At the rev-vdW-DF2 level, the reaction HCl* + O* → OH* + Cl* on Al/Cu-terminated η2-CuAl(001) (axes b < c < a) shows a Cl-H separation at the saddle point for the dissociating bond of 1.31 angstrom, a transition-state H–O distance for the bond being formed of 2.87 angstrom, an imaginary frequency of the transition state (magnitude, rigid slab) of 224 1/cm, a net Bader charge of the adsorbate at the transition state of -1.68 e and an E_ZPE(TS) − E_ZPE(IS) of 0.01 eV.